First-principles data

r2SCAN+rVV10 run on ZnSnSbAs [I212121, no. 24], temperature: 600 K finished: κ_lat = 5.1 W/mK, isotopically pure lattice thermal conductivity = 5.1 W/mK, phonon thermal conductivity for a grain size of 100 nm = 2.8 W/mK, lattice thermal diffusivity = 3.5 mm²/s, volumetric specific heat at constant volume = 1.46 MJ/(m³ K), heat-capacity-weighted anharmonic linewidth (% of frequency) = 2.4
r2SCAN+U run on ferric arsenate [P-1, no. 2], temperature: 600 K finished: κL,a = 3.5 W/mK, κL along b = 3.6 W/mK, lattice thermal conductivity along the c axis = 5.4 W/mK
r2SCAN+SOC run on Be2PN3 [Cmc21, no. 36], holes finished: Seebeck coefficient (1e+18 cm⁻³ doping, 300 K) = 553 μV/K, Seebeck coefficient (1e+19 cm⁻³ doping, 300 K) = 356 μV/K, Seebeck coefficient (1e+20 cm⁻³ doping, 300 K) = 172 μV/K, Seebeck coefficient (1e+21 cm⁻³ doping, 300 K) = 65 μV/K
HSE06+SOC run on AgInGeTe4 [I-4], electrons finished: maximum power factor divided by relaxation time at 300 K with a Seebeck coefficient magnitude of at least 100 μV/K = 7.5 ×10¹⁰ W/(m K² s)
r2SCAN+rVV10 run on RbTbSe2 [R-3m, no. 166] finished: specific isochoric heat capacity cv at T = 298 K = 0.241 J g⁻¹ K⁻¹
HSE06+SOC run on SrIr2B2 [Fddd, no. 70] finished: Seebeck coefficient at zero doping and 300 K with 1/τ(E) ∝ DOS(E) = -1 μV/K, Seebeck coefficient at zero doping and 600 K with 1/τ(E) ∝ DOS(E) = 0 μV/K, Seebeck coefficient at zero doping and 900 K with 1/τ(E) ∝ DOS(E) = 1 μV/K
r²SCAN run on Cu(IO3)2 [P21] finished: Cu phonon band center = 193 cm⁻¹, I phonon band center = 194 cm⁻¹, O phonon band center = 406 cm⁻¹
r2SCAN+rVV10 run on In4Se3S2 [C2/m, no. 12] finished: average self-force constant of In = 84 N/m, average self-force constant of Se = 75 N/m, average self-force constant of S = 88 N/m
r2SCAN+rVV10 run on Sr4BiAsO [I4mm], at 300 K finished: median free path ℓ of the phonons that carry heat = 23 nm, v_median of heat-carrying phonons = 2.2 km s⁻¹, median relaxation time τ of the heat carriers = 11 ps
r²SCAN run on Nd3CuGeS7 [P63, no. 173], temperature: 600 K finished: κ_lat = 1.3 W/mK, isotopically pure lattice thermal conductivity = 1.3 W/mK, phonon thermal conductivity for a grain size of 100 nm = 0.99 W/mK, lattice thermal diffusivity = 0.69 mm²/s, volumetric specific heat at constant volume = 1.84 MJ/(m³ K), heat-capacity-weighted anharmonic linewidth (% of frequency) = 4.2
r2SCAN+U run on SrMn6O11 [Cmc21, no. 36] finished: average self-force constant of Sr = 78 N/m, average self-force constant of Mn = 339 N/m, average self-force constant of O = 197 N/m
r²SCAN run on K6CdF8 [Fm-3m, no. 225] finished: per-axis rms displacement of K atoms from equilibrium at 0 K = 0.061 Å, per-axis rms displacement of Cd atoms from equilibrium at 0 K = 0.041 Å, per-axis rms displacement of F atoms from equilibrium at 0 K = 0.070 Å
r²SCAN run on hexagonal monocalcium aluminate, temperature: 600 K finished: median free path ℓ of the phonons that carry heat = 6.6 nm, v_median of heat-carrying phonons = 3.0 km s⁻¹, median relaxation time τ of the heat carriers = 1.7 ps
r²SCAN run on Sm2Ti2O7 [Fd-3m] finished: ΔEf = -3.6 eV per atom
PBEsol+SOC run on antiperovskite SrPt3P finished: temperature coefficient of resistivity at 300 K = 0.34 % per K, resistivity ρ at T = 77 K = 20 μΩ cm, resistivity of a 8 nm nanowire along the most favorable of the three axes at 300 K = 92 μΩ cm, 300 K current-weighted mean free path of conduction electrons = 3.1 nm, τ_Drude (300 K) = 4.5 fs, κel at 300 K from the Wiedemann–Franz relation = 8.0 W/mK
r2SCAN+rVV10 and r2SCAN run on CdZn3Se4 [P-4m2, no. 115] finished: frequency of the most intense IR-active phonon = 205 cm⁻¹, integrated molar absorption coefficient of the strongest IR band = 559 km/mol, total integrated IR intensity = 1347 km/mol, highest polar longitudinal optical phonon frequency = 243 cm⁻¹